Simulation summary

At the DFT-PBEsol level, tetragonal TaVRu<sub>2</sub> [P4/mmm] (biaxially strained by -2.25% in the (001) plane, cell otherwise fixed) shows a density of states within about 0.2 eV of the Fermi level of 0.873 states/eV per atom, a mean Fermi velocity of 3.937 10⁵ m/s, an energy relative to the unstrained cell of 29.52 meV/atom and a mean in-plane stress, positive in tension of -15.32 GPa. At the DFT-PBE level, cubic RuCu<sub>2</sub>Al [Fm-3m] shows a density of states within about 0.2 eV of the Fermi level of 0.623 states/eV per atom and a mean Fermi velocity of 3.668 10⁵ m/s. At the PBE+D3(BJ) level, orthorhombic phosphorus [Cmce] ((010) biaxial strain, ε = +2.4%) shows a density of states within about 0.2 eV of the Fermi level of 0.039 states/eV per atom, an energy relative to the unstrained cell of 9.839 meV/atom and a mean in-plane stress, positive in tension of 3.561 GPa. According to r2SCAN+rVV10, cubic BaTaO<sub>3</sub> [Pm-3m] has a density of states within about 0.2 eV of the Fermi level of 0.233 states/eV per atom.